r²SCAN gives Sc4GeTe4 [I4/m] a volume per atom of 27 Å3/atom.
HSE06 predicts that Be2Si2AsP3 [C2] has a theoretical E_gap of 1.7 eV.
GGA-PBEsol gives Ca2LaN2 [R-3m] a formation energy of -1.0 eV atom⁻¹.
r²SCAN predicts that YAl2Ge2 [P-3m1] has an incompressibility of 78 GPa.